Ta substitution for Cu at the (112)[1-10] symmetric tilt GB in CuAl2 (θ phase), most stable solute configuration, Γ = 1/0.83 atoms/nm²
functional: DFT-r2SCAN
r_min(Ta–Al) measured from the solute: 2.61 Å
r_min(Ta–Cu) measured from the solute: 2.61 Å
Voronoi volume VV of solute Ta: 15.3 Å^3